Calculated properties

Task: estimate the r²SCAN on r²SCAN+rVV10 geometries result for a slab model of the orthorhombic Pca21 Hf0.5Zr0.5O2 (111) surface (free-standing, 6 cation layers) (polar axis c, Hf and Zr in alternate planes, with 1 × (OH⁻ added on the positive face and H⁺ added on the negative face), doped with 1 La for Hf and 1 interstitial H per 45 Å² cell, dopants in the outermost cation layer at the polarization's positive face) (remark: not checked against measurements).
Answer: dopant solution energy (H2O and hexagonal La2O3 consumed, monoclinic HfO2 formed) -2.112 eV per La

Task: estimate the r2SCAN result for an In atom (bonded to 6 O; 3.21 Å from the defect) at an O vacancy holding two H (charge +2; as one H on metal and a hydroxyl; the missing O was bonded to 1 In, 2 Ga and 1 Zn; nearest metals Ga at 1.7 Å, Zn at 2.0 Å, In at 2.2 Å, Ga at 2.9 Å and In at 3.8 Å) in amorphous phase of In-Ga-Zn-O with 2:1:1 cation stoichiometry (remark: such values missed their lab check, which had only other elements; a learned potential made the glass).
Answer: ¹¹⁵In NMR quadrupolar coupling parameter C_Q 96 MHz and η (EFG) 0.46

Task: estimate the r²SCAN+rVV10 result for the band of the bend of CH bonded to two C and Ru (mixed with the C-C stretch of CH bonded to two C and Ru; the 3rd highest in wavenumber of 7 such; one mode per cell) at the reacting site after the step C5H5* → C5H4* + H* (earlier: Cp is adsorbed alone) on clean Ru(0001) (in-plane cell area of 1.0 nm²) (remark: such values missed their lab check in r2SCAN+rVV10; the product may have lower forms).
Answer: harmonic vibrational wavenumber ν̃ 1059 1/cm

Task: estimate the harmonic transition-state theory on rev-vdW-DF2 result for reaction of adsorbed Co(tmeda)(C2H5)Cl with adsorbed H to give adsorbed Co(tmeda)Cl and adsorbed C2H6 on Co(0001) (tmeda: tetramethylethylenediamine) (remark: this method missed its lab check on barriers; a pose with a barely broken bond is lower; the barrier may be far too high, as the path may not begin at the reactant's lowest pose; further bonds break past the saddle).
Answer: log10 of the backward rate constant in site⁻¹ s⁻¹ at 300 °C and unit coverages -6.4